Task: estimate the DFT (r2SCAN) result for an ordered alloy with Cd on 1 of 8 Ga sites in GaAs in F-43m (neutral Ga7CdAs8 cell of symmetry F-43m, in shear on (111) along [11-2], other stresses relaxed).
Answer: energy increase ΔE relative to the unsheared crystal at 21% shear strain 74.9 meV per atom, energy increase ΔE relative to the unsheared crystal at 24.5% shear strain 99.4 meV per atom, energy increase ΔE relative to the unsheared crystal at 28% shear strain 125.9 meV per atom, energy increase ΔE relative to the unsheared crystal at 31.5% shear strain 154.0 meV per atom, energy increase ΔE relative to the unsheared crystal at 35% shear strain 183.2 meV per atom and energy increase ΔE relative to the unsheared crystal at 38.5% shear strain 212.6 meV per atom

Task: estimate the r²SCAN on HSE06 geometries result for N on O's site next to Y on Zr's site in ZrSiO4 in I41/amd (charge 0, spin 1, about Cs symmetry, nucleus: Y with 7 O at 2.20 to 2.38 Å and 1 N at 2.69 Å, part of the defect, 2.69 Å from the atom with the most spin).
Answer: spin density integrated over the atom's Voronoi cell 0.012 electrons

Task: estimate the r²SCAN+rVV10 result for the reaction Si-O + H2S → Si-SH + H-O of one molecule with one Si-O bond in porous organosilicate glass (SiCOH) with a CH3:Si ratio of 2:3 (Si27C18O45H54 model) (at one 1.63 Å bond picked for a low product, with the attacked Si bonded to 3 O and 1 C, and the leaving O to 2 Si at an angle of 151° to the bond, in the product) (remark: the glass is a bond-switching model).
Answer: Bader atomic charge Q of the attacked silicon centre 3.02 e, Bader charge on the leaving O atom -1.49 e, Bader effective charge of the S atom originating from the molecule -0.70 e and Bader charge of the transferred hydrogen 0.65 e

Task: estimate the r²SCAN+rVV10 + harmonic transition-state theory on rescaled rev-vdW-DF2 geometries and vibrations result for diffusion of subsurface O toward the Pd(111) surface (adsorbed oxygen at 10.1 atoms per nm² (6 per cell), only the most loosely bound atom below the surface, moving from its most favorable site between 2.15 and 4.3 Å deep to the most favorable one at most 2.15 Å deep) (remark: not checked against measurements; the saddle leads to a state with another adatom moved).
Answer: log₁₀ k (T = 200 °C, k in s⁻¹) 6.1, log₁₀ k (T = 300 °C, k in s⁻¹) 7.4 and log₁₀ k (T = 400 °C, k in s⁻¹) 8.2

Task: estimate the optB88-vdW//rev-vdW-DF2 result for the reaction SiH3N(CH3)2* → SiH2N(CH3)2* + H* on Co/Si-terminated CoSi(100) precovered with 3.2 Me-amd per nm² (1.56 nm² cell, Me-amd: N,N'-dimethylacetamidinate) (remark: the same calculation in rev-vdW-DF2 missed its lab check on clean surfaces' barriers; it may split as it lands; the layer has a lower arrangement that the search missed).
Answer: transition-state energy relative to the adsorbed reactant 0.21 eV

Q: What does DFT (r2SCAN) give for Pt in the symmetric tilt Σ3(112)/[1-10] GB of fcc Rh (one solute per 0.71 nm² of boundary area) (remark: not checked against measurements)?
A: The surface binding energy of the solute relative to a substitutional site in bulk Rh, negative for binding, at the most stable site on either fracture surface is -0.38 eV.

Task: estimate the LAK ΔSCF on r²SCAN geometries result for an O atom (neighbours Ga at 1.87 Å (which has 5 O), Zn at 1.93 Å (4 O), Zn at 2.00 Å (3 O); 3.2 Å from the defect) at an O vacancy (charge 0; the missing O was bonded to 1 Ga and 3 Zn; nearest metals Zn at 1.6 Å, Zn at 1.6 Å, Zn at 1.9 Å, Ga at 2.2 Å and Ga at 3.2 Å) in amorphous GaZnO_x (Ga/Zn = 1/1) (remark: not checked against measurements; a learned potential made the glass).
Answer: O 1s core-level binding energy shift relative to the O average in the defect-free film -0.57 eV

Q: What does r²SCAN+rVV10 give for initially clean rutile GeO2(110) with 5.6 O atoms per nm² each replaced by 2 Cl atoms (lateral cell area of 1.07 nm²) (remark: a rebuilt layer, which a real surface needn't reach; sensitive to the slab's thickness)?
A: The highest occupied energy level in the top half of the slab with respect to vacuum is -7.75 eV and the LUMO level of the upper half of the slab relative to vacuum is -4.41 eV.

Q: What does DFT (r2SCAN) give for a Ta_Si center in NiSi2 in Fm-3m, No. 225?
A: The q_Bader(Ta) is 1.27 e, the Ta magnetic moment is 0 Bohr magnetons, the V_rel is 7.8 Å³, the closest Ta-Ni contact is 2.45 Å and the closest Ta-Si contact is 2.70 Å.

Q: What does HSE06-D3(BJ)//r²SCAN+rVV10 give for the reaction Co(DME)* + 2 Cl* → CoCl2(DME)(g) (DME = 1,2-dimethoxyethane) at the added Co atom (originally bonded to 4 Cl) on CoCl2(10-14) with one added CoCl2 unit (lateral cell area of 1.49 nm²) (remark: not checked against measurements)?
A: The etch product desorption energy is 1.72 eV.

Task: estimate the rev-vdW-DF2 result for an ordered monolayer of the aminosilane C15H36N2Si (O-H* + R-SiMe2(NMe2) → O-SiMe2R* + HNMe2, R = 11-aminoundecyl) on α-Al2O3(0001) hydroxylated to 15.3 bridge-bonded OH per nm² (areal density 3.41 nm⁻², 2-molecule supercell) (remark: this kind of calculation missed its lab check).
Answer: SAM thickness (uncoated surface's top atom to molecules' top atom, H atoms excluded) 13.2 Å

Task: estimate the binary-encounter-Bethe (BEB) theory on G0W0 levels//ωB97X-D3(BJ) result for gaseous BMe2(SMe) (name: (methanethiolato)dimethylborane) (remark: not checked against measurements).
Answer: electron impact energy at maximum σ_ion 68 eV

Task: estimate the HSE06-D3(BJ)//r²SCAN+rVV10 result for the etch step (*N)2(*NH)SiF + HF(g) + H2O(g) → (*N)(*NH)SiF2 + *NH + H2O(g) (HF breaking the Si-N back bond (to *N), with H2O as the proton's relay) on β-phase Si3N4(0001) with mixed surface termination, 6.0 NH2 plus 6.0 NH per nm² (lateral cell area of 1.50 nm²) (remark: r2SCAN+rVV10 missed its lab check on barriers; a barrierless path may exist; a higher saddle may lie on the way; the saddle covers only a later part of the step).
Answer: activation barrier relative to the adsorbed state 1.40 eV and ETS relative to the separated reactants 0.09 eV

Q: What does DFT (r2SCAN) give for an O vacancy with Mg in place of Hf beside it near the interface of monoclinic HfO2(001) on amorphous SiO2 (0.7 Å into the monoclinic HfO2 from interface 1) (remark: one site in one model; not checked against measurements)?
A: The passivation reaction energy (negative if exothermic) exchanging atoms with hcp Mg and hcp Hf (Fermi level at mid-gap of monoclinic HfO2) is 1.92 eV.

Q: What does BEEF-vdW on rev-vdW-DF2 geometries give for an ordered monolayer of the sulfonic acid C10H5F17O3S (R-SO3H → RSO3* + H*, R = 1H,1H,2H,2H-perfluorodecyl, H* on a surface anion) on clean AlN(10-10) surface (remark: this kind of calculation missed its lab check)?
A: The optimal packing density among 2.16, 2.59 and 3.24 (lowest energy per molecule) is 3.24 molecules/nm².

Q: What does transition-state theory on HSE06-D3(BJ)//r²SCAN+rVV10 give for the reaction O-SnMe3* + H2O → O-SnMe2(OH)* + CH4 (co-reactant's ligand exchange; following O-H* + SnMe4 → O-SnMe3* + CH4; the grafted Sn is bonded to one O of the surface) on hydroxylated rutile SnO2(110) with 4.7 on-top OH and 4.7 bridging OH per square nanometre (1.29 nm² slab cell) (remark: r2SCAN+rVV10 missed its lab check on barriers; other bonds change too; sensitive to the slab's thickness)?
A: The base-10 logarithm of the rate constant (s⁻¹) at 300 °C, with the adsorbed state as the initial state is -1.0 and the base-10 logarithm of the rate constant (s⁻¹) at 400 °C, with the adsorbed state as the initial state is 0.9.